Simulation summary

1. hydroxylated MgO(111) with 1.1 of its 13.1 bridging OH groups per nm² replaced by Cl, periodic surface cell, 0.92 nm² in area: r2SCAN+rVV10 HOMO level of the slab's upper half relative to vacuum -4.76 eV, conduction band edge of the slab's upper half on the absolute (vacuum) scale -0.69 eV
2. initially bare Si0.5Ge0.5(100), with buckled dimers (p(2×2)), after adsorbing 16.3 F per nm², periodic surface cell, 1.23 nm² in area: r2SCAN+rVV10 (remark: a rebuilt layer, which a real surface needn't reach; one random arrangement of the alloy; this method missed its lab check on level shifts) HOMO level of the slab's upper half relative to vacuum -6.46 eV, conduction band edge of the slab's upper half on the absolute (vacuum) scale -4.92 eV
3. initially unpassivated InP(110) with chlorine adsorbed to an areal density of 16.3 atoms/nm², periodic surface cell, 1.47 nm² in area: HSE06//r2SCAN+rVV10 (remark: a rebuilt layer, which a real surface needn't reach; r2SCAN+rVV10 missed its lab check on level shifts) HOMO level of the slab's upper half relative to vacuum -6.92 eV, conduction band edge of the slab's upper half on the absolute (vacuum) scale -5.42 eV
4. initially bare anatase TiO2(101), after adsorbing 7.8 HBr per nm², 1.16 nm² cell: HSE06//r2SCAN+rVV10 (remark: a rebuilt layer, which a real surface needn't reach) HOMO level of the slab's upper half relative to vacuum -7.84 eV, conduction band edge of the slab's upper half on the absolute (vacuum) scale -5.64 eV